Simulation summary

| compound | space group | method | largest local d moment surviving at long times in the paramagnet [μB] | maximum equal-time d-shell moment [μB] | quasiparticle mass enhancement 1/Z |
|---|---|---|---|---|---|
| Sn₂Ni₅Au | I4/mmm, tetragonal | PBEsol+DMFT | 0.082 | 0.998 | 1.478 |
| Ru₂GaV | P4/mmm, tetragonal | PBEsol+DMFT | 0.125 | 1.759 | 1.214 |